Calculated properties

Calculations on Pt₄Ti₃Zn₂ (#12) with r2SCAN meta-GGA yield a mean Bader charge (Ti) of 1.60 e, a mean Bader charge (Pt) of -1.31 e and a mean Bader charge (Zn) of 0.22 e.

With r²SCAN+rVV10, we obtain for InS₂Ta (#194) a mean Bader charge (In) of 0.47 e, a mean Bader charge (Ta) of 1.70 e and a mean Bader charge (S) of -1.08 e.

With r2SCAN meta-GGA, we obtain for Ca₃HfN₈Ta₃ (#166) a mean Bader charge (Ca) of 1.43 e, a mean Bader charge (Hf) of 2.32 e, a mean Bader charge (Ta) of 2.51 e and a mean Bader charge (N) of -1.77 e.

Calculations on ScSiZn (#62) with r2SCAN meta-GGA yield a mean Bader charge (Sc) of 1.48 e, a mean Bader charge (Zn) of -0.24 e and a mean Bader charge (Si) of -1.23 e.

Calculations on Ca5MgNi4 (C2/m) with r2SCAN meta-GGA yield a mean Bader charge (Ca) of 1.04 e, a mean Bader charge (Mg) of 1.32 e and a mean Bader charge (Ni) of -1.63 e.

With r2SCAN meta-GGA, we obtain for Sc2TlP (R-3m) a mean Bader charge (Sc) of 1.58 e, a mean Bader charge (Tl) of -1.23 e and a mean Bader charge (P) of -1.93 e.

Calculations on Cu₅MnPd₂ (#55) with r2SCAN meta-GGA yield a mean Bader charge (Mn) of 0.83 e, a mean Bader charge (Pd) of -0.52 e and a mean Bader charge (Cu) of 0.04 e.

With r2SCAN meta-GGA, we obtain for AgGa₄Pt₃Y₂ (#115) a mean Bader charge (Y) of 1.83 e, a mean Bader charge (Pt) of -1.56 e, a mean Bader charge (Ag) of -0.35 e and a mean Bader charge (Ga) of 0.34 e.

Calculations on Nb3VW4 (P4/mmm) with r2SCAN meta-GGA yield a mean Bader charge (Nb) of 0.66 e, a mean Bader charge (V) of 0.76 e and a mean Bader charge (W) of -0.69 e.

Calculations on La₂Zn₁₇ (#166) with r2SCAN meta-GGA yield a mean Bader charge (La) of 1.39 e and a mean Bader charge (Zn) of -0.16 e.

Calculations on O₆OsRa₂Sr (#87) with r2SCAN meta-GGA yield a mean Bader charge (Ra) of 1.63 e, a mean Bader charge (Sr) of 1.57 e, a mean Bader charge (Os) of 2.56 e and a mean Bader charge (O) of -1.23 e.

Calculations on NaScMo2O8 (P-3m1) with r2SCAN meta-GGA yield a mean Bader charge (Na) of 0.91 e, a mean Bader charge (Sc) of 2.19 e, a mean Bader charge (Mo) of 2.75 e and a mean Bader charge (O) of -1.07 e.

With r2SCAN meta-GGA, we obtain for CuPd₅Sb (#123) a mean Bader charge (Pd) of -0.20 e, a mean Bader charge (Cu) of 0.30 e and a mean Bader charge (Sb) of 0.71 e.

Calculations on Ag₃Al₄Ca₂Sn (#115) with r2SCAN meta-GGA yield a mean Bader charge (Ca) of 1.41 e, a mean Bader charge (Ag) of -1.74 e, a mean Bader charge (Al) of 0.89 e and a mean Bader charge (Sn) of -1.14 e.

Calculations on CGe₂La₂Ni₂ (#12) with r2SCAN meta-GGA yield a mean Bader charge (La) of 1.54 e, a mean Bader charge (Ni) of -0.24 e, a mean Bader charge (Ge) of -0.66 e and a mean Bader charge (C) of -1.28 e.

Calculations on B11 AgZr (#129) with r2SCAN meta-GGA yield a mean Bader charge (Ag) of -0.55 e.

Calculations on AlInPd₂Ti₂ (#187) with r2SCAN meta-GGA yield a mean Bader charge (Ti) of 1.18 e, a mean Bader charge (Pd) of -1.69 e, a mean Bader charge (In) of 0.03 e and a mean Bader charge (Al) of 0.99 e.

Calculations on BTa₄Te₈ (#55) with r²SCAN+rVV10 yield a mean Bader charge (Ta) of 1.33 e, a mean Bader charge (B) of -1.85 e and a mean Bader charge (Te) of -0.44 e.

Calculations on CuIn₃Sc₁₂ (#123) with r2SCAN meta-GGA yield a mean Bader charge (Sc) of 0.87 e, a mean Bader charge (Cu) of -2.50 e and a mean Bader charge (In) of -2.43 e.

With r²SCAN+rVV10, we obtain for AgAl₂ITe₃ (#8) a mean Bader charge (Ag) of 0.19 e, a mean Bader charge (Al) of 2.01 e, a mean Bader charge (Te) of -1.19 e and a mean Bader charge (I) of -0.65 e.

Calculations on Ca₂IrPt₃Si₄ (#115) with r2SCAN meta-GGA yield a mean Bader charge (Ca) of 1.42 e, a mean Bader charge (Ir) of -1.29 e, a mean Bader charge (Pt) of -1.82 e and a mean Bader charge (Si) of 0.98 e.

Calculations on Fe₅Ga₇La (#44) with r2SCAN meta-GGA yield a mean Bader charge (La) of 1.36 e, a mean Bader charge (Fe) of -0.03 e and a mean Bader charge (Ga) of -0.17 e.

Calculations on CuPtZn₂ (#59) with r2SCAN meta-GGA yield a mean Bader charge (Pt) of -1.03 e, a mean Bader charge (Cu) of 0.13 e and a mean Bader charge (Zn) of 0.45 e.

With r2SCAN meta-GGA, we obtain for BaCa₆Mg (#166) a mean Bader charge (Ba) of 0.54 e, a mean Bader charge (Ca) of 0.29 e and a mean Bader charge (Mg) of -2.30 e.